According to DFT-HSE06, arsenic at the tellurium position (site 10 of 10) in triclinic Bi₂Ge₂Te₅ [P1] (1 in 20) (remark: doubtful: it includes the strain energy of another functional's geometry) has a substitutional energy of 0.85 eV.

According to MACE-MPA-0 (machine-learned potential), orthorhombic zirconium indium antimonide (ZrInSb₂) [Amm2] (remark: without LO-TO splitting) has a highest optical phonon frequency at Γ of 157 cm-1.

At the DFT-PBEsol level, chlorine at the oxygen position (3-fold site) in a sheet of MnMoO₆Te (1 in 24) (remark: not the ground state) shows a calculated largest energy gap near the Fermi level of 0.246 eV and a calculated electronic gap between occupied and empty levels of 0.213 eV.

At the DFT-r2SCAN level, the tetragonal intermetallic RuCuAl₄(1 0 1) surface [P4/mmm] (6.7 Å film) (remark: doubtful: the k-mesh, or the interpolation on it, may be too coarse) shows a density of states within about 0.2 eV of the Fermi energy of 0.491 states/eV per atom.

According to DFT-PBEsol, Pb substituting for Ag in Mg8LaAg4 [I4/mmm] (25% Pb) has a density of states within about 0.4 eV of the Fermi energy of 0.427 states/eV per atom.

At the DFT-r2SCAN level, trigonal titanium tantalum niobium carbide (TiTaNbC₃) [P3m1] shows a density of states within about 0.4 eV of the Fermi energy of 0.308 states/eV per atom.

Measurements on CaHfO3 (Pnma) find a formation enthalpy of -433 kcal/mol (298 K). According to DFT-PBEsol, rhombohedral calcium hafnium oxide (CaHfO₃) [R-3] has a formation energy per atom of -3.40 eV/atom.

At the DFT-r2SCAN level, Pb substituting for W (12-fold site) in W [Pm-3n] (1 in 32) shows a density of states within about 0.4 eV of the Fermi energy of 0.520 states/eV per atom.